First-principles data

derived from the RPA on a second structure type (on r2SCAN's orbitals) run on ScPtBi (F4̄3m, no. 216) finished: abs(ΔE_RPA) vs. the PbFCl-type phase = 230 meV/atom